Crystal & System & Theory & Remark & Result \\
\hline
amorphous InGaZnO4 of low density (5.24 g/cm³) & O atom (bonded to 1 Ga and 2 Zn; 3.99 Å from the defect) at interstitial H (charge +1; as a hydroxyl; nearest metals Ga at 2.4 Å, Zn at 2.7 Å, Zn at 2.9 Å, Zn at 2.9 Å and Ga at 3.1 Å) & DFT (r2SCAN) & such values missed their lab check; a learned potential made the glass; the sign means little, as η is near 1 & electric quadrupole coupling constant C_Q of the O-17 nucleus 4.30 MHz; quadrupolar asymmetry 0.96 \\
amorphous SiO2 with 4.1 OH per nm² & reaction O-H* + MoCp2H2 → O-MoH(C5H5)2* + H2 (MoCp2H2 = bis(cyclopentadienyl)dihydridomolybdenum) at a full inhibitor layer of bis(dimethylamino)dimethylsilane (bound by SiMe2(NMe2)2 + H* → SiC4H12N* + C2H7N; 2.1 per nm²), less one molecule per cell,, 1.45 nm² cell, gas at 10 Pa & transition-state theory on optB88-vdW//r2SCAN+rVV10 & not checked against measurements; one patch of a glass that a learned potential made; the reference layer relaxed to a lower form; the slab has a lower form; with estimated vibrations & Arrhenius desorption energy E$_{des}$ of the gaseous product, T = 250 °C 0.04 eV; lg(k$_{des}$/s⁻¹) for gaseous product desorption, T = 250 °C 11.9 \\